Calculated properties

- Nb6RuPd (I4/mmm): r2SCAN meta-GGA CIE L* 85, a* coordinate in CIELAB color space -1, CIELAB b* 6, CIE 1976 a,b chroma 6
- Al1 Ca2 Ga1 Ir2 (Ibam, No. 72): r2SCAN meta-GGA occupation n_5d per Ir atom 8.5, occupied Ir 5d band centre relative to EF -2.38 eV, occupation n_4s per Ga atom 1.2, occupied Ga 4s band centre relative to EF -6.81 eV, occupation n_4p per Ga atom 2.2, occupied Ga 4p band centre relative to EF -3.80 eV
- Co1 Cr1 Pt6 (P4/mmm, No. 123): r2SCAN meta-GGA magnetization M 0.0 μB per atom
- Ag2 Ni2 O6 Pt1 (C2/m, No. 12): r2SCAN+U product of resistivity and electron mean free path along the least favourable axis 46.3 ×10⁻¹⁶ Ω m², current spin polarization 100 %